Simulation summary

Ca2SrBaS8 [P422] by PBEsol+D3 → computed band gap 1.19 eV